Q: What does PBE give for the (010) surface of Pb4SnS3Te2 (I4mm) (12.5 Å film)?
A: The electron affinity is 3.48 eV.

Task: estimate the optB88-vdW result for a two-dimensional structure of beta-gallium(II) sulfide (P6₃/mmc, No. 194) (1L).
Answer: electron affinity 3.73 eV

Task: estimate the PBE result for trigonal Ga₃AlN₄(11-20) (P3m1, No. 156) (4.8 Å thick film).
Answer: electron affinity 4.17 eV

Task: estimate the PBE result for the (11-20) surface of GaAlAsSb (P3m1) (4.1 Å film).
Answer: electron affinity 3.73 eV

Task: estimate the vdW-DF-C09 result for monoclinic lanthanum yttrium oxide(010) (P2₁/m, No. 11) (3.7 Å thick film).
Answer: electron affinity 0.98 eV

Q: What does PBEsol give for orthorhombic MgZn₂O₃(010) (Imm2, No. 44) (9.7 Å thick film)?
A: The electron affinity is 4.46 eV.

Q: What does HSE06@PBE give for the (001) surface of rutile HfO2 (P42/mnm) (11.3 Å film)?
A: The electron affinity is 1.65 eV.
Experimentally, HfO2 (phase not stated) has an electron affinity of 2.7 eV.

Q: What does PBEsol give for monoclinic aluminum tantalate(100) (C2/m, No. 12) (5.8 Å thick film)?
A: The electron affinity is 3.32 eV.

Q: What does PBE give for the Bi_Pt defect in a sheet of platinum ditelluride (substituted fraction x = 1/12)?
A: The electron affinity is 4.73 eV.

Task: estimate the PBEsol result for indium nitride(10-10) (15.5 Å thick film).
Answer: electron affinity 5.06 eV
In experiments on InN (P63mc), the electron affinity is 5.8 eV.

Task: estimate the LDA result for anosovite-type tantalum(V) nitride(001) (20.7 Å thick film).
Answer: electron affinity 4.03 eV

Task: estimate the HSE06@PBE result for a sheet of Bi4SSe5 (Pm) (1 layer) (remark: doubtful).
Answer: electron affinity 4.78 eV

Task: estimate the PBEsol result for orthorhombic cadmium stannate(010) (5.0 Å thick film).
Answer: electron affinity 4.79 eV

Q: What does BLYP give for the (100) surface of BaCdPF (P4/nmm) (6.4 Å film)?
A: The electron affinity is 2.32 eV.

Task: estimate the PBE result for the (11-20) surface of Al2NP (P3m1) (8.7 Å film).
Answer: electron affinity 3.95 eV

Task: estimate the r²SCAN result for the (11-20) surface of anti-CdCl2-type Cs2O (R-3m) (10.3 Å film).
Answer: electron affinity 1.07 eV
In the lab, Cs2O (R-3m) shows an electron affinity of 0.6 eV.

Q: What does PW91 give for wurtzite cadmium telluride(10-10) (P6₃mc, No. 186) (4.0 Å thick film)?
A: The electron affinity is 3.49 eV.
Experimentally, CdTe (zinc blende, F-43m) has an electron affinity of 4.28 eV (300 K).

Q: What does LDA give for a slab cut parallel to the (0001) plane of Rb₃Bi (ca. 12 Å thick, outermost rubidium exchanged for cesium)?
A: The electron affinity is 2.10 eV.

Task: estimate the PBE result for monoclinic AlBAs₂(110) (C2/m, No. 12) (3.5 Å thick film).
Answer: electron affinity 4.57 eV

Task: estimate the HSE06@PBE result for rhombohedral germanium telluride(11-20) (12.5 Å thick film).
Answer: electron affinity 3.82 eV
Experiment gives GeTe (R3m) an electron affinity of 4.2 eV (2e+20 carriers per cm³, from Al-Al2O3-GeTe junction, tunnelling).

Q: What does HSE03 give for a two-dimensional structure of CdCl2-type cobalt chloride (R-3m, No. 166) (thickness of 2 layers)?
A: The electron affinity is 4.20 eV.

Task: estimate the LDA result for the (110) surface of cubic Cs3AlF6 (Fm-3m) (6.5 Å film).
Answer: electron affinity 1.57 eV

Task: estimate the PBEsol result for monoclinic HZO(010) (P2₁/c, No. 14) (4.8 Å thick film).
Answer: electron affinity 3.28 eV

Task: estimate the LDA result for rhombohedral GaBP₂(11-20) (R3m, No. 160) (3.5 Å thick film).
Answer: electron affinity 4.36 eV

Q: What does HSE06 give for trigonal InAl₂AsSb₂(11-20) (P3m1, No. 156) (8.7 Å thick film)?
A: The electron affinity is 3.81 eV.

Q: What does LDA give for trigonal SnGe₂SeTe₂(11-20) (P3m1, No. 156) (6.4 Å thick film) (remark: doubtful: the cell's symmetry or starting geometry may have kept it from a lower structure)?
A: The electron affinity is 4.41 eV.

Task: estimate the PBE+D3(BJ) result for cubic lithium oxide(110) (Fm-3m, No. 225) (14.7 Å thick film).
Answer: electron affinity 1.03 eV

Task: estimate the PBEsol result for a (110) film of InSb (about 9 Å thick).
Answer: electron affinity 3.94 eV

Q: What does PBEsol give for a slab cut parallel to the (10-10) plane of gallium arsenide (thickness ≈ 10 Å)?
A: The electron affinity is 3.97 eV.

Q: What does HSE06 give for a two-dimensional structure of InSbSe₃ (remark: doubtful)?
A: The electron affinity is 4.94 eV.

Q: What does RPBE give for the (11-20) surface of Hg2Mg3S4Se (R3m) (4.1 Å film)?
A: The electron affinity is 3.33 eV.

Task: estimate the PBE result for monoclinic SiGe(001) (C2/m, No. 12) (H-terminated 10.2 Å slab).
Answer: electron affinity 3.66 eV